Relaxed structures from a DFT study of these cases:
- bis(cyclopentadienyl)cobalt adsorbed on a full inhibitor layer of acetylacetone (enol) (bound by Hacac → C5H7O2* + ½ H2; 2.5 per nm²) on bare Ru(0001)
- the reaction CoCp2 → C10H9Co* + H* (by C-H scission; CoCp2 = bis(cyclopentadienyl)cobalt) at a full inhibitor layer of acetylacetone (enol) (bound by Hacac → C5H7O2* + ½ H2; 2.5 per nm²) on bare Ru(0001)
- the reaction [C5H6O2]H* + CoCp2 → [C5H6O2]Co(C5H5)* + CpH (CoCp2 = bis(cyclopentadienyl)cobalt) at a full inhibitor layer of acetylacetone (enol) (bound by Hacac → C5H7O2* + ½ H2; 2.5 per nm²) on bare Ru(0001)
- bis(cyclopentadienyl)cobalt adsorbed on a full inhibitor layer of acetylacetone (enol) (bound by Hacac → C5H7O2* + ½ H2; 2.5 per nm²), less one molecule per cell, on bare Ru(0001)
- the reaction CoCp2 → C10H9Co* + H* (by C-H scission; CoCp2 = bis(cyclopentadienyl)cobalt) at a full inhibitor layer of acetylacetone (enol) (bound by Hacac → C5H7O2* + ½ H2; 2.5 per nm²), less one molecule per cell, on bare Ru(0001)
- the reaction [C5H6O2]H* + CoCp2 → [C5H6O2]Co(C5H5)* + CpH (CoCp2 = bis(cyclopentadienyl)cobalt) at a full inhibitor layer of acetylacetone (enol) (bound by Hacac → C5H7O2* + ½ H2; 2.5 per nm²), less one molecule per cell, on bare Ru(0001)

They can include metastable forms and reference structures, such as a clean host or a free molecule. Learned potentials proposed many of the starting structures, and made any amorphous part.

A slab (C30CoH38O8Ru100, net moment 0.7 μB), relaxed in r2SCAN+rVV10 with the first 50 atoms held:
177
Lattice="13.485 0 0 -6.7425 11.6784 0 0 0 27.5" pbc="T T F"
Ru 0 1.557 6
Ru 2.697 1.557 6
Ru 5.394 1.557 6
Ru 8.091 1.557 6
Ru 10.788 1.557 6
Ru -1.349 3.893 6
Ru 1.348 3.893 6
Ru 4.045 3.893 6
Ru 6.742 3.893 6
Ru 9.439 3.893 6
Ru -2.697 6.229 6
Ru 0 6.229 6
Ru 2.697 6.229 6
Ru 5.394 6.229 6
Ru 8.091 6.229 6
Ru -4.046 8.564 6
Ru -1.349 8.564 6
Ru 1.348 8.564 6
Ru 4.045 8.564 6
Ru 6.742 8.564 6
Ru -5.394 10.9 6
Ru -2.697 10.9 6
Ru 0 10.9 6
Ru 2.697 10.9 6
Ru 5.394 10.9 6
Ru 1.348 0.779 8.126
Ru 4.045 0.779 8.126
Ru 6.742 0.779 8.126
Ru 9.439 0.779 8.126
Ru 12.136 0.779 8.126
Ru 0 3.114 8.126
Ru 2.697 3.114 8.126
Ru 5.394 3.114 8.126
Ru 8.091 3.114 8.126
Ru 10.788 3.114 8.126
Ru -1.349 5.45 8.126
Ru 1.348 5.45 8.126
Ru 4.045 5.45 8.126
Ru 6.742 5.45 8.126
Ru 9.439 5.45 8.126
Ru -2.697 7.786 8.126
Ru 0 7.786 8.126
Ru 2.697 7.786 8.126
Ru 5.394 7.786 8.126
Ru 8.091 7.786 8.126
Ru -4.046 10.121 8.126
Ru -1.349 10.121 8.126
Ru 1.348 10.121 8.126
Ru 4.045 10.121 8.126
Ru 6.742 10.121 8.126
Ru 5.394 1.559 10.246
Ru -1.343 3.895 10.248
Ru 1.355 3.895 10.242
Ru 4.043 3.894 10.239
Ru 2.71 6.224 10.245
Ru 5.398 6.227 10.238
Ru -1.351 8.567 10.247
Ru 1.353 8.572 10.247
Ru 0.011 10.913 10.239
Ru 2.714 10.906 10.225
Ru 2.689 1.547 10.252
Ru 0.001 1.552 10.255
Ru 8.102 1.552 10.261
Ru 10.786 1.553 10.253
Ru 6.748 3.898 10.257
Ru 9.439 3.899 10.255
Ru -2.709 6.229 10.252
Ru 0.009 6.221 10.255
Ru 8.091 6.242 10.258
Ru -4.053 8.554 10.258
Ru 4.041 8.556 10.276
Ru 6.744 8.567 10.282
Ru -5.403 10.903 10.259
Ru -2.704 10.903 10.25
Ru 5.383 10.903 10.254
Ru 1.331 0.795 12.339
Ru 4.031 0.823 12.311
Ru 6.704 0.78 12.294
Ru 12.145 0.768 12.285
Ru -0.009 3.108 12.271
Ru 2.696 3.115 12.261
Ru 5.405 3.115 12.256
Ru 8.09 3.115 12.319
Ru 10.84 3.108 12.276
Ru -1.329 5.435 12.27
Ru 6.748 5.43 12.277
Ru -2.655 7.776 12.298
Ru -0.016 7.793 12.251
Ru 2.669 7.805 12.311
Ru 5.374 7.775 12.329
Ru -4.033 10.118 12.288
Ru -1.347 10.122 12.256
Ru 1.314 10.102 12.316
Ru 4.067 10.13 12.29
Ru 6.683 10.144 12.302
Ru 4.097 5.375 12.446
Ru 9.475 5.424 12.353
Ru 1.306 5.455 12.361
Ru 8.056 7.829 12.442
Ru 9.503 0.808 12.468
O 6.807 0.632 14.402
C 4.807 5.81 14.441
O 2.541 7.531 14.419
O -2.803 7.711 14.412
C 8.164 8.99 14.438
C 1.099 11.466 14.438
H -2.768 11.654 14.436
O 1.481 0.981 14.482
C 3.859 1.07 14.486
C 9.418 1.746 14.453
O 8.308 2.636 14.515
C 3.462 5.336 14.523
C 9.767 5.519 14.524
C 0.99 5.698 14.536
C 2.31 6.214 14.451
C -3.892 6.934 14.465
O 5.035 7.212 14.545
H -3.401 9.063 14.532
O -4.148 9.772 14.459
C 0.856 10.064 14.455
H 6.723 10.63 14.541
C 9.168 0.344 14.567
H 7.516 2.007 14.582
H 11.072 3.175 14.611
H 6.867 5.083 14.589
H 4.094 7.588 14.605
C 8.308 7.581 14.587
H -0.172 9.8 14.706
H -2.718 5.231 14.843
H 0.214 6.404 14.814
H 3.291 4.34 14.918
H 0.866 4.701 14.943
H 1.606 9.41 14.887
C 2.581 1.43 15.012
H 4.698 1.527 15.001
H 8.976 4.933 14.982
H 7.487 7.036 15.031
H 3.199 11.385 14.983
C 10.621 2.319 15.135
H 5.627 3.958 15.116
C 5.895 5.016 15.103
C 7.027 9.719 15.086
H 11.395 1.557 15.216
H 6.169 9.065 15.207
H 0.374 1.778 15.299
H -0.92 8.026 15.65
O 0.118 2.408 16.045
C 2.469 2.304 16.144
H 10.347 2.669 16.138
H 6.043 5.367 16.133
H 7.366 10.079 16.067
H -0.966 11.432 16.312
H 3.376 2.615 16.646
C 1.267 2.765 16.605
C -0.829 7.874 16.713
H -3.454 10.494 16.676
H -2.847 7.056 17.204
H 1.256 8.541 17.169
C -1.4 11.164 17.265
H 0.626 4.626 17.396
C -1.861 7.341 17.539
C 0.32 8.135 17.521
C -2.734 10.67 17.462
C 1.114 3.71 17.741
Co -1.327 9.282 18.113
H 2.077 3.962 18.18
H 0.468 3.271 18.505
C -0.767 11.256 18.53
H 0.249 11.568 18.712
C -2.909 10.423 18.841
C -1.391 7.372 18.873
C -0.035 7.856 18.86
H -3.788 10.006 19.308
C -1.675 10.737 19.499
H 0.589 8.002 19.729
H -1.948 7.091 19.754
H -1.478 10.623 20.554

A slab (C30CoH38O8Ru100, net moment 0.7 μB), relaxed in r2SCAN+rVV10 with the first 50 atoms held:
177
Lattice="13.485 0 0 -6.7425 11.6784 0 0 0 27.5" pbc="T T F"
Ru 0 1.557 6
Ru 2.697 1.557 6
Ru 5.394 1.557 6
Ru 8.091 1.557 6
Ru 10.788 1.557 6
Ru -1.349 3.893 6
Ru 1.348 3.893 6
Ru 4.045 3.893 6
Ru 6.742 3.893 6
Ru 9.439 3.893 6
Ru -2.697 6.229 6
Ru 0 6.229 6
Ru 2.697 6.229 6
Ru 5.394 6.229 6
Ru 8.091 6.229 6
Ru -4.046 8.564 6
Ru -1.349 8.564 6
Ru 1.348 8.564 6
Ru 4.045 8.564 6
Ru 6.742 8.564 6
Ru -5.394 10.9 6
Ru -2.697 10.9 6
Ru 0 10.9 6
Ru 2.697 10.9 6
Ru 5.394 10.9 6
Ru 1.348 0.779 8.126
Ru 4.045 0.779 8.126
Ru 6.742 0.779 8.126
Ru 9.439 0.779 8.126
Ru 12.136 0.779 8.126
Ru 0 3.114 8.126
Ru 2.697 3.114 8.126
Ru 5.394 3.114 8.126
Ru 8.091 3.114 8.126
Ru 10.788 3.114 8.126
Ru -1.349 5.45 8.126
Ru 1.348 5.45 8.126
Ru 4.045 5.45 8.126
Ru 6.742 5.45 8.126
Ru 9.439 5.45 8.126
Ru -2.697 7.786 8.126
Ru 0 7.786 8.126
Ru 2.697 7.786 8.126
Ru 5.394 7.786 8.126
Ru 8.091 7.786 8.126
Ru -4.046 10.121 8.126
Ru -1.349 10.121 8.126
Ru 1.348 10.121 8.126
Ru 4.045 10.121 8.126
Ru 6.742 10.121 8.126
Ru 0 1.553 10.249
Ru 2.681 1.558 10.236
Ru 5.4 1.561 10.238
Ru 1.356 3.896 10.244
Ru 2.709 6.22 10.247
Ru 5.398 6.226 10.239
Ru -1.348 8.567 10.249
Ru 1.352 8.572 10.246
Ru -2.699 10.89 10.242
Ru 0.012 10.911 10.238
Ru 2.714 10.905 10.226
Ru 8.103 1.552 10.261
Ru 10.785 1.551 10.254
Ru -1.342 3.892 10.251
Ru 4.033 3.898 10.25
Ru 6.75 3.897 10.257
Ru 9.441 3.898 10.257
Ru -2.708 6.228 10.252
Ru 0.011 6.218 10.259
Ru 8.094 6.241 10.26
Ru -4.052 8.553 10.258
Ru 4.042 8.557 10.271
Ru 6.744 8.562 10.279
Ru -5.401 10.901 10.257
Ru 5.38 10.902 10.25
Ru 5.416 3.124 12.249
Ru 1.311 0.778 12.324
Ru 4.039 0.791 12.273
Ru 6.705 0.782 12.287
Ru 12.142 0.77 12.281
Ru 2.727 3.046 12.332
Ru -0.009 3.103 12.273
Ru 8.091 3.117 12.32
Ru 10.846 3.105 12.278
Ru -1.326 5.433 12.272
Ru 6.751 5.43 12.278
Ru -2.651 7.78 12.3
Ru -0.009 7.784 12.253
Ru 2.671 7.809 12.304
Ru 5.373 7.775 12.323
Ru -4.025 10.119 12.289
Ru -1.348 10.13 12.258
Ru 1.308 10.104 12.317
Ru 4.064 10.133 12.286
Ru 6.681 10.138 12.298
Ru 9.479 5.426 12.355
Ru 1.31 5.455 12.365
Ru 8.064 7.826 12.436
Ru 9.497 0.812 12.475
Ru 4.099 5.387 12.454
H 4.003 0.888 14.107
C 3.545 1.961 14.161
O 6.773 0.659 14.397
O 1.44 0.918 14.45
C 4.826 5.868 14.443
O 2.556 7.582 14.412
O -2.782 7.725 14.419
C 8.181 9.003 14.432
H 6.649 10.579 14.435
C 1.058 11.484 14.441
C 9.394 1.753 14.458
O 8.285 2.647 14.512
C 3.484 5.397 14.534
C 9.782 5.533 14.526
C 1.008 5.747 14.547
C 2.328 6.266 14.456
C -3.871 6.949 14.47
O 5.045 7.274 14.522
H -3.39 9.096 14.541
O -4.142 9.793 14.46
C 0.811 10.081 14.453
C 9.133 0.352 14.574
H 7.49 2.019 14.572
H 11.029 3.191 14.617
H 6.887 5.141 14.581
H 4.099 7.645 14.588
C 8.327 7.595 14.585
H 4.287 2.535 14.719
H -0.218 9.815 14.701
H -2.703 5.243 14.843
H 0.235 6.461 14.82
C 2.31 1.781 14.887
H 3.312 4.407 14.93
H 1.557 9.427 14.893
H 0.893 4.76 14.984
H 8.99 4.95 14.987
H 7.507 7.051 15.03
C 7.014 9.72 15.036
H 3.156 11.389 14.998
C 10.591 2.332 15.145
C 5.926 5.103 15.119
H 11.373 1.582 15.237
H 5.666 4.047 15.197
H 6.189 9.035 15.203
H -2.071 11.16 15.441
H 0.333 0.988 15.557
H -1.041 8.122 15.872
H 7.325 10.17 15.986
C 2.043 2.445 16.125
H 10.304 2.684 16.145
H 6.096 5.505 16.127
O -0.011 1.329 16.443
H 2.787 3.11 16.539
C -2.151 11.329 16.505
C 0.91 2.198 16.849
C -1.075 8.228 16.945
H -4.241 10.676 16.949
H 6.607 0.455 17.012
C 5.615 0.179 17.335
C -3.308 11.074 17.313
H -3.177 7.589 17.371
H 0.955 8.975 17.48
C -2.227 7.936 17.75
C -0.028 8.662 17.796
Co -1.694 9.927 17.925
C 0.593 2.844 18.146
H -0.356 3.381 18.062
H 1.373 3.539 18.447
C -2.979 11.385 18.65
C 5.129 0.153 18.67
H 0.462 2.083 18.92
C -1.904 8.229 19.094
C -0.557 8.724 19.117
H -3.616 11.261 19.512
H 5.683 0.438 19.552
H -2.566 8.156 19.943
H -0.029 9.063 19.996

A slab (C20H28O8Ru100), relaxed in r2SCAN+rVV10 with the first 50 atoms held:
156
Lattice="13.485 0 0 -6.7425 11.6784 0 0 0 27.5" pbc="T T F"
Ru 0 1.557 6
Ru 2.697 1.557 6
Ru 5.394 1.557 6
Ru 8.091 1.557 6
Ru 10.788 1.557 6
Ru -1.349 3.893 6
Ru 1.348 3.893 6
Ru 4.045 3.893 6
Ru 6.742 3.893 6
Ru 9.439 3.893 6
Ru -2.697 6.229 6
Ru 0 6.229 6
Ru 2.697 6.229 6
Ru 5.394 6.229 6
Ru 8.091 6.229 6
Ru -4.046 8.564 6
Ru -1.349 8.564 6
Ru 1.348 8.564 6
Ru 4.045 8.564 6
Ru 6.742 8.564 6
Ru -5.394 10.9 6
Ru -2.697 10.9 6
Ru 0 10.9 6
Ru 2.697 10.9 6
Ru 5.394 10.9 6
Ru 1.348 0.779 8.126
Ru 4.045 0.779 8.126
Ru 6.742 0.779 8.126
Ru 9.439 0.779 8.126
Ru 12.136 0.779 8.126
Ru 0 3.114 8.126
Ru 2.697 3.114 8.126
Ru 5.394 3.114 8.126
Ru 8.091 3.114 8.126
Ru 10.788 3.114 8.126
Ru -1.349 5.45 8.126
Ru 1.348 5.45 8.126
Ru 4.045 5.45 8.126
Ru 6.742 5.45 8.126
Ru 9.439 5.45 8.126
Ru -2.697 7.786 8.126
Ru 0 7.786 8.126
Ru 2.697 7.786 8.126
Ru 5.394 7.786 8.126
Ru 8.091 7.786 8.126
Ru -4.046 10.121 8.126
Ru -1.349 10.121 8.126
Ru 1.348 10.121 8.126
Ru 4.045 10.121 8.126
Ru 6.742 10.121 8.126
Ru 0 1.554 10.25
Ru 2.682 1.556 10.239
Ru 5.399 1.561 10.238
Ru 1.357 3.896 10.246
Ru 2.709 6.22 10.247
Ru 5.397 6.226 10.239
Ru -1.349 8.565 10.25
Ru 1.352 8.573 10.246
Ru -2.7 10.89 10.243
Ru 0.013 10.911 10.237
Ru 2.715 10.903 10.225
Ru 10.785 1.55 10.254
Ru 8.103 1.552 10.261
Ru -1.342 3.892 10.253
Ru 4.032 3.899 10.252
Ru 6.75 3.897 10.257
Ru 9.441 3.898 10.257
Ru -2.707 6.227 10.251
Ru 0.012 6.217 10.26
Ru 8.093 6.241 10.262
Ru -4.052 8.554 10.258
Ru 4.044 8.557 10.269
Ru 6.745 8.564 10.278
Ru -5.402 10.901 10.26
Ru 5.382 10.901 10.252
Ru 5.413 3.124 12.249
Ru 1.309 0.781 12.324
Ru 4.037 0.792 12.273
Ru 6.7 0.784 12.283
Ru 12.138 0.771 12.283
Ru 2.729 3.045 12.334
Ru -0.011 3.105 12.274
Ru 8.091 3.115 12.32
Ru 10.844 3.102 12.278
Ru -1.328 5.43 12.272
Ru 6.751 5.43 12.279
Ru -2.649 7.778 12.296
Ru -0.006 7.78 12.253
Ru 2.675 7.813 12.299
Ru 5.378 7.777 12.322
Ru -4.024 10.12 12.29
Ru -1.345 10.133 12.259
Ru 1.302 10.106 12.314
Ru 4.064 10.134 12.287
Ru 6.682 10.139 12.303
Ru 9.48 5.425 12.352
Ru 1.31 5.46 12.363
Ru 8.073 7.82 12.421
Ru 9.488 0.808 12.473
Ru 4.097 5.391 12.451
H 3.995 0.855 14.139
C 3.561 1.933 14.176
O 6.727 0.667 14.39
O 1.426 0.947 14.448
C 4.833 5.884 14.438
O 2.58 7.613 14.404
O -2.75 7.73 14.413
C 0.726 10.077 14.434
H 6.677 10.59 14.434
C 0.995 11.478 14.438
C 9.357 1.729 14.464
O 8.262 2.638 14.505
C 3.487 5.421 14.533
C 9.794 5.544 14.518
C 1.011 5.802 14.539
C 2.339 6.301 14.453
C -3.841 6.964 14.465
O 5.062 7.288 14.511
C 8.222 9.026 14.451
H -3.35 9.114 14.541
O -4.103 9.808 14.459
C 9.08 0.331 14.567
H 7.458 2.02 14.571
H 10.997 3.157 14.633
H 6.894 5.156 14.57
C 8.357 7.618 14.576
H 4.119 7.666 14.582
H 4.305 2.511 14.728
H -0.313 9.827 14.677
H -2.695 5.242 14.836
H 0.249 6.533 14.808
C 2.307 1.803 14.879
H 3.31 4.433 14.929
H 1.454 9.411 14.887
H 0.879 4.82 14.984
H 8.997 4.973 14.986
H 7.536 7.078 15.022
C 7.059 9.747 15.049
H 3.094 11.36 14.997
C 5.933 5.116 15.11
H 11.332 1.54 15.239
C 10.555 2.295 15.155
H 5.673 4.06 15.187
H 6.241 9.061 15.244
H 0.284 1.098 15.525
H 7.391 10.223 15.979
C 2.028 2.518 16.085
H 6.108 5.517 16.117
H 10.272 2.638 16.158
O -0.076 1.496 16.378
H 2.775 3.183 16.491
C 0.86 2.349 16.777
H -0.408 3.638 17.875
C 0.519 3.079 18.023
H 1.31 3.768 18.31
H 0.339 2.371 18.835

A slab (C30CoH38O8Ru100, net moment 0.6 μB), relaxed in r2SCAN+rVV10 with the first 50 atoms held:
177
Lattice="13.485 0 0 -6.7425 11.6784 0 0 0 27.5" pbc="T T F"
Ru 0 1.557 6
Ru 2.697 1.557 6
Ru 5.394 1.557 6
Ru 8.091 1.557 6
Ru 10.788 1.557 6
Ru -1.349 3.893 6
Ru 1.348 3.893 6
Ru 4.045 3.893 6
Ru 6.742 3.893 6
Ru 9.439 3.893 6
Ru -2.697 6.229 6
Ru 0 6.229 6
Ru 2.697 6.229 6
Ru 5.394 6.229 6
Ru 8.091 6.229 6
Ru -4.046 8.564 6
Ru -1.349 8.564 6
Ru 1.348 8.564 6
Ru 4.045 8.564 6
Ru 6.742 8.564 6
Ru -5.394 10.9 6
Ru -2.697 10.9 6
Ru 0 10.9 6
Ru 2.697 10.9 6
Ru 5.394 10.9 6
Ru 1.348 0.779 8.126
Ru 4.045 0.779 8.126
Ru 6.742 0.779 8.126
Ru 9.439 0.779 8.126
Ru 12.136 0.779 8.126
Ru 0 3.114 8.126
Ru 2.697 3.114 8.126
Ru 5.394 3.114 8.126
Ru 8.091 3.114 8.126
Ru 10.788 3.114 8.126
Ru -1.349 5.45 8.126
Ru 1.348 5.45 8.126
Ru 4.045 5.45 8.126
Ru 6.742 5.45 8.126
Ru 9.439 5.45 8.126
Ru -2.697 7.786 8.126
Ru 0 7.786 8.126
Ru 2.697 7.786 8.126
Ru 5.394 7.786 8.126
Ru 8.091 7.786 8.126
Ru -4.046 10.121 8.126
Ru -1.349 10.121 8.126
Ru 1.348 10.121 8.126
Ru 4.045 10.121 8.126
Ru 6.742 10.121 8.126
Ru -0.001 1.564 10.245
Ru 2.686 1.563 10.241
Ru 10.794 1.569 10.233
Ru -1.348 3.89 10.239
Ru 1.358 3.899 10.245
Ru 4.034 3.895 10.249
Ru 2.709 6.217 10.244
Ru 5.401 6.224 10.237
Ru -1.351 8.573 10.244
Ru 1.344 8.571 10.248
Ru -2.7 10.89 10.25
Ru -0.005 10.905 10.236
Ru 2.702 10.883 10.233
Ru 5.393 10.897 10.247
Ru 5.411 1.555 10.25
Ru 8.085 1.56 10.256
Ru 6.748 3.896 10.254
Ru 9.443 3.896 10.27
Ru -2.704 6.227 10.251
Ru 0.016 6.216 10.254
Ru 8.094 6.237 10.26
Ru -4.048 8.555 10.254
Ru 4.051 8.556 10.258
Ru 6.747 8.563 10.272
Ru -5.402 10.902 10.251
Ru -0.016 7.769 12.25
Ru 1.3 0.783 12.315
Ru 4.027 0.845 12.312
Ru 6.767 0.794 12.321
Ru 9.49 0.773 12.275
Ru 12.148 0.765 12.27
Ru -0.007 3.113 12.27
Ru 2.714 3.057 12.34
Ru 5.434 3.113 12.253
Ru -1.332 5.427 12.265
Ru 6.753 5.426 12.277
Ru 9.486 5.439 12.342
Ru -2.648 7.792 12.291
Ru 2.679 7.81 12.289
Ru 5.38 7.776 12.318
Ru -4.062 10.111 12.301
Ru 1.383 10.13 12.317
Ru 4.062 10.125 12.274
Ru 6.703 10.133 12.289
Ru 8.084 3.114 12.36
Ru 10.81 3.065 12.356
Ru 4.093 5.389 12.44
Ru 1.305 5.464 12.37
Ru 8.062 7.831 12.44
Ru -1.258 10.118 12.383
H -2.583 10.938 13.198
C -0.168 10.712 14.04
H 9.696 0.756 14.071
C 10.333 1.751 14.126
H 3.847 0.965 14.181
C 3.41 2.027 14.231
C 4.801 5.88 14.42
C 2.311 6.289 14.445
O 2.567 7.599 14.396
O -2.781 7.793 14.404
O 1.316 0.954 14.456
O 8.345 2.981 14.543
C 3.458 5.412 14.517
C 9.822 5.587 14.492
C 0.977 5.81 14.542
C -3.85 6.994 14.452
O 5.04 7.282 14.505
C 8.134 8.991 14.474
H -3.428 9.121 14.521
O -4.21 9.799 14.465
H 6.609 10.554 14.538
H 6.858 5.172 14.561
C 8.327 7.592 14.593
H 4.099 7.664 14.57
H 1.124 8.911 14.602
H 5.824 1.091 14.714
H 11.234 1.425 14.651
C 0.948 9.974 14.66
C 6.592 0.333 14.75
H 4.121 2.631 14.795
H -2.673 5.269 14.812
H 0.221 6.551 14.802
C 2.142 1.858 14.893
H 3.286 4.426 14.918
H 9.009 5.037 14.943
C 9.516 2.606 14.953
H 0.825 4.828 14.978
H 7.536 7.009 15.038
H 5.64 4.052 15.141
C 5.893 5.112 15.092
C 6.98 9.692 15.119
H 6.157 9.005 15.288
H 0.085 1.166 15.41
C 7.659 0.358 15.704
C 1.588 10.787 15.652
H 7.746 3.58 15.938
C 1.777 2.61 16.055
H 6.056 5.492 16.108
H 7.328 10.11 16.072
O -0.357 1.618 16.2
Co -0.314 10.572 16.226
C 9.946 2.925 16.282
H -1.83 8.21 16.299
H 2.427 10.484 16.263
H -3.128 10.564 16.346
H 7.885 1.17 16.377
H 2.481 3.313 16.476
C 0.551 2.484 16.642
H 10.941 2.619 16.575
O 7.857 3.821 16.905
C -1.559 9.064 16.9
C -2.244 10.318 16.915
C 9.121 3.499 17.201
H -0.721 3.957 17.477
C -0.415 9.179 17.733
C 0.097 3.302 17.796
C -1.528 11.204 17.767
H 0.332 8.416 17.894
H 4.971 0.561 17.957
H 0.904 3.918 18.186
C -0.387 10.507 18.261
H -0.29 2.658 18.589
C 9.5 3.812 18.601
H 10.515 3.485 18.816
H 9.426 4.889 18.771
H 0.385 10.921 18.893
H 8.809 3.331 19.298

A slab (C30CoH38O8Ru100, net moment 0.4 μB), relaxed in r2SCAN+rVV10 with the first 50 atoms held:
177
Lattice="13.485 0 0 -6.7425 11.6784 0 0 0 27.5" pbc="T T F"
Ru 0 1.557 6
Ru 2.697 1.557 6
Ru 5.394 1.557 6
Ru 8.091 1.557 6
Ru 10.788 1.557 6
Ru -1.349 3.893 6
Ru 1.348 3.893 6
Ru 4.045 3.893 6
Ru 6.742 3.893 6
Ru 9.439 3.893 6
Ru -2.697 6.229 6
Ru 0 6.229 6
Ru 2.697 6.229 6
Ru 5.394 6.229 6
Ru 8.091 6.229 6
Ru -4.046 8.564 6
Ru -1.349 8.564 6
Ru 1.348 8.564 6
Ru 4.045 8.564 6
Ru 6.742 8.564 6
Ru -5.394 10.9 6
Ru -2.697 10.9 6
Ru 0 10.9 6
Ru 2.697 10.9 6
Ru 5.394 10.9 6
Ru 1.348 0.779 8.126
Ru 4.045 0.779 8.126
Ru 6.742 0.779 8.126
Ru 9.439 0.779 8.126
Ru 12.136 0.779 8.126
Ru 0 3.114 8.126
Ru 2.697 3.114 8.126
Ru 5.394 3.114 8.126
Ru 8.091 3.114 8.126
Ru 10.788 3.114 8.126
Ru -1.349 5.45 8.126
Ru 1.348 5.45 8.126
Ru 4.045 5.45 8.126
Ru 6.742 5.45 8.126
Ru 9.439 5.45 8.126
Ru -2.697 7.786 8.126
Ru 0 7.786 8.126
Ru 2.697 7.786 8.126
Ru 5.394 7.786 8.126
Ru 8.091 7.786 8.126
Ru -4.046 10.121 8.126
Ru -1.349 10.121 8.126
Ru 1.348 10.121 8.126
Ru 4.045 10.121 8.126
Ru 6.742 10.121 8.126
Ru 5.408 1.55 10.244
Ru 10.781 1.549 10.235
Ru -0.005 1.559 10.241
Ru 2.689 1.561 10.239
Ru 8.106 1.553 10.247
Ru -1.339 3.9 10.235
Ru 1.359 3.891 10.245
Ru 4.032 3.892 10.246
Ru 6.744 3.895 10.248
Ru 2.708 6.22 10.242
Ru 5.398 6.229 10.236
Ru 1.342 8.573 10.247
Ru -5.402 10.897 10.249
Ru -2.7 10.899 10.246
Ru 2.704 10.891 10.244
Ru 5.387 10.891 10.249
Ru 9.436 3.901 10.256
Ru -2.705 6.223 10.25
Ru 0.014 6.228 10.269
Ru 8.096 6.235 10.257
Ru -4.046 8.559 10.251
Ru -1.351 8.578 10.258
Ru 4.045 8.556 10.26
Ru 6.742 8.561 10.275
Ru 0.003 10.901 10.261
Ru 1.306 0.773 12.304
Ru 4.04 0.812 12.326
Ru 6.759 0.819 12.281
Ru 9.49 0.785 12.348
Ru 12.138 0.756 12.265
Ru 2.724 3.04 12.348
Ru -0.004 3.105 12.266
Ru 5.432 3.108 12.251
Ru 8.068 3.101 12.339
Ru 10.819 3.079 12.295
Ru -1.328 5.43 12.269
Ru 6.746 5.428 12.271
Ru 9.469 5.424 12.349
Ru -2.671 7.768 12.294
Ru -0.006 7.792 12.282
Ru 2.672 7.802 12.303
Ru 5.368 7.78 12.317
Ru -4.028 10.114 12.279
Ru 1.38 10.144 12.327
Ru 4.048 10.129 12.285
Ru 6.701 10.127 12.298
Ru 1.317 5.437 12.353
Ru 4.087 5.384 12.434
Ru 8.06 7.816 12.422
Ru -1.281 10.102 12.407
H 5.374 0.006 13.288
H 10.835 2.892 14.111
H 3.799 0.928 14.17
C 10.293 1.844 14.157
C 3.366 1.993 14.247
C -0.249 9.709 14.153
O 1.281 0.913 14.434
C 4.862 5.886 14.405
C 2.363 6.199 14.438
O 2.557 7.52 14.389
O -2.849 7.69 14.398
C 8.149 9.003 14.41
O -4.166 9.78 14.429
H 6.581 10.559 14.388
O 8.146 2.81 14.509
H 6.933 5.161 14.489
C 3.543 5.372 14.525
C 9.705 5.508 14.529
C 1.082 5.589 14.539
C -3.939 6.923 14.462
O 5.051 7.29 14.508
H -3.414 9.083 14.502
H 7.52 0.003 14.629
H 4.094 7.637 14.573
C 8.273 7.594 14.576
H 11.027 1.244 14.697
H 4.093 2.562 14.826
H -2.785 5.195 14.843
H 0.248 6.199 14.848
C 0.679 10.623 14.832
C 2.1 1.808 14.905
H 3.411 4.383 14.935
H 1.07 4.578 14.93
H -0.914 7.713 14.919
C 9.126 2.099 14.972
H 8.902 4.939 14.982
C 5.975 5.109 15.033
H 7.44 7.074 15.023
C -0.224 8.536 15.013
C 6.997 9.74 15.016
H 5.695 4.057 15.062
H 6.188 9.057 15.257
H 0.023 1.105 15.364
H 7.268 2.988 15.827
H -3.122 11.333 15.798
C 1.32 9.964 15.928
H 7.352 10.253 15.918
C 0.774 8.661 16.021
C 1.717 2.518 16.085
H 6.163 5.461 16.056
O -0.427 1.529 16.161
C 9.1 1.676 16.34
Co -0.652 10.037 16.305
H 2.416 3.206 16.54
C 0.48 2.371 16.65
H 2.07 10.4 16.572
C -2.479 10.973 16.584
H 9.942 1.108 16.714
H 1.037 7.907 16.748
O 7.12 2.861 16.814
H -3.14 8.849 16.796
H 5.601 1.03 17.016
C -2.496 9.654 17.115
C 5.308 0.013 17.229
C 8.146 2.107 17.215
H -0.868 3.725 17.556
C 0.01 3.134 17.833
C -1.488 9.564 18.121
H 0.784 3.797 18.212
C -0.831 10.822 18.191
H -0.302 2.448 18.624
C 8.178 1.875 18.681
H -1.237 8.682 18.69
H 0.012 11.055 18.822
H 8.902 1.107 18.947
H 7.187 1.596 19.043
H 8.449 2.804 19.192
